formula & symmetry & system & theory & remark & result \\
\hline
cubic elpasolite Rb2KCrF6 & - & point defect In_Cr, 1 in 4 & AM05 & - & cell spin magnetic moment 9 Bohr magnetons; maximum site-projected spin moment 2.759 Bohr magnetons \\
ordered Sn0.75Ge0.25O2 & No. 71 & point defect Va_Sn⁰ (site 2 of 2), 24-atom cell & PBE+D3 & - & cell spin magnetic moment 4 Bohr magnetons; maximum site-projected spin moment 0.644 Bohr magnetons \\
YGa4AlN6 & No. 156 & point defect C_N (site 6 of 6), 16.7% C & LDA & doubtful & cell spin magnetic moment 0.127 Bohr magnetons; maximum site-projected spin moment 0.049 Bohr magnetons \\
GaAlB3N5 & No. 160 & point defect O_N (site 3 of 5), 5% O & GGA-PBEsol & - & cell spin magnetic moment 0.997 Bohr magnetons \\
WMoS3Te & No. 156 & point defect Va_S⁰ (site 1 of 3), 24-atom cell & HSE06 & doubtful & cell spin magnetic moment 0.500 Bohr magnetons; maximum site-projected spin moment 0.200 Bohr magnetons \\
ferroelectric LiTaO3 & - & point defect Zr_Ta, 1 in 8 & PBEsol+U & - & cell spin magnetic moment 1 Bohr magnetons; maximum site-projected spin moment 0.084 Bohr magnetons \\
La5Pb3Cl & No. 193 & point defect Va_Cl⁰, 36-atom cell & GGA-PBEsol & doubtful & cell spin magnetic moment 0.971 Bohr magnetons \\
BiSb3Te6 & - & point defect Cl_Te (site 2 of 6) in a sheet, 1 in 12 & HSEsol & doubtful & cell spin magnetic moment 0.000 Bohr magnetons; maximum site-projected spin moment 0.000 Bohr magnetons \\
ordered SnS1.75Se0.25 & No. 6 & point defect P_S (site 5 of 5), 7.14% P & PBE+D3(BJ) & doubtful: the moment doesn't fit the electron count, so bands are partly filled on this k-mesh & cell spin magnetic moment 0.624 Bohr magnetons; maximum site-projected spin moment 0.136 Bohr magnetons \\
GeSi5N8 & Pm & neutral N vacancy (site 1 of 8), 28-atom cell & GGA-PBE & doubtful & cell spin magnetic moment 1 Bohr magnetons \\
InAl2P2As & P3m1 & Sn substituting for In, 1 in 4 & LDA & doubtful & cell spin magnetic moment 0.417 Bohr magnetons; maximum site-projected spin moment 0.050 Bohr magnetons \\
ordered Ge2.5Si0.5N4 & No. 216 & point defect C_N (next to 4 Ge), 1 in 16 & GGA-PBEsol & doubtful: the moment doesn't fit the electron count, so bands are partly filled on this k-mesh & cell spin magnetic moment 0.500 Bohr magnetons; maximum site-projected spin moment 0.075 Bohr magnetons \\
Zr3SiO8 & P-43m & neutral Si vacancy, 48-atom cell & GGA-PBEsol & - & cell spin magnetic moment 4.001 Bohr magnetons; maximum site-projected spin moment 0.496 Bohr magnetons \\
ordered Si1.5Ge1.5N4 & No. 6 & point defect Va_Si⁰ (site 2 of 3), 28-atom cell & GGA-PBE & - & cell spin magnetic moment 4.001 Bohr magnetons; maximum site-projected spin moment 0.631 Bohr magnetons \\
BaSrHfTiO6 & No. 216 & point defect F_O, 1 in 24 & GGA-PBE & doubtful & cell spin magnetic moment 0.142 Bohr magnetons; maximum site-projected spin moment 0.024 Bohr magnetons \\
CdMg2O3 & No. 119 & point defect Va_Mg⁰, 30-atom cell & GGA-PBE & - & cell spin magnetic moment 2 Bohr magnetons; maximum site-projected spin moment 0.366 Bohr magnetons \\
NaLiTa2O6 & No. 146 & point defect Ti_Ta (site 2 of 2), 1 in 8 & GGA-PBEsol & doubtful & cell spin magnetic moment 1 Bohr magnetons \\
Li2TaNbO6 & No. 146 & point defect Re_Ta, 1 in 4 & WC & - & cell spin magnetic moment 2 Bohr magnetons; maximum site-projected spin moment 1.150 Bohr magnetons \\
HfZrSi2O8 & No. 119 & point defect Sb_Si (site 2 of 2), 16.7% Sb & GGA-PBE & doubtful: the moment doesn't fit the electron count, so bands are partly filled on this k-mesh & cell spin magnetic moment 0.878 Bohr magnetons; maximum site-projected spin moment 0.512 Bohr magnetons \\
InScNP & No. 160 & point defect Va_P⁰, 28-atom cell & GGA-PBE & - & cell spin magnetic moment 0.953 Bohr magnetons; maximum site-projected spin moment 0.523 Bohr magnetons \\
B1 PbSe & - & point defect Bi_Pb, 12.5% Bi & GGA-PBE & doubtful & cell spin magnetic moment 0.102 Bohr magnetons; maximum site-projected spin moment 0.025 Bohr magnetons \\
MgV2O6 & No. 12 & point defect Mg_V⁰, 27-atom cell & r²SCAN & - & cell spin magnetic moment 1 Bohr magnetons; maximum site-projected spin moment 0.416 Bohr magnetons \\
Cd5HgS6 & No. 156 & point defect Va_Cd⁰ (site 4 of 5), 36-atom cell & PBE+D3(BJ) & doubtful & cell spin magnetic moment 0.000 Bohr magnetons \\
NaLiNb2O6 & R3 & neutral Li interstitial, 40-atom cell & r²SCAN & doubtful & cell spin magnetic moment 0.259 Bohr magnetons; maximum site-projected spin moment 0.026 Bohr magnetons \\
ordered Rb0.5K0.5H & No. 166 & point defect H_i⁰, 28-atom cell & PBE+D3 & - & cell spin magnetic moment 1 Bohr magnetons; maximum site-projected spin moment 0.137 Bohr magnetons \\
ordered Ga0.25In0.75N & No. 215 & point defect Va_Ga⁰, 32-atom cell & r²SCAN & - & cell spin magnetic moment 3 Bohr magnetons; maximum site-projected spin moment 0.539 Bohr magnetons \\
h-MgO & - & point defect Mg_i⁰, 32-atom cell & GGA-PBE & doubtful & cell spin magnetic moment 0.295 Bohr magnetons; maximum site-projected spin moment 0.004 Bohr magnetons \\
GaAl5N6 & No. 8 & point defect Va_Al⁰ (site 2 of 5), 36-atom cell & GGA-PBE & - & cell spin magnetic moment 2.999 Bohr magnetons; maximum site-projected spin moment 0.455 Bohr magnetons \\
TiBr4 & C2/c & S substituting for Br (1-fold site), 12.5% S & PBE+D3(BJ) & - & cell spin magnetic moment 1 Bohr magnetons; maximum site-projected spin moment 0.279 Bohr magnetons \\
Cs2LiInCl6 & No. 225 & point defect O_Cl, 16.7% O & LAK & - & cell spin magnetic moment 1 Bohr magnetons; maximum site-projected spin moment 0.724 Bohr magnetons \\
willemite-II Si3N4 & - & point defect Va_Si⁰, 28-atom cell & PBEsol+D3(BJ) & - & cell spin magnetic moment 4 Bohr magnetons; maximum site-projected spin moment 0.542 Bohr magnetons \\
La2GaAlO6 & No. 148 & point defect Hg_Ga, 1 in 4 & GGA-PBE & - & cell spin magnetic moment 0.999 Bohr magnetons; maximum site-projected spin moment 0.171 Bohr magnetons \\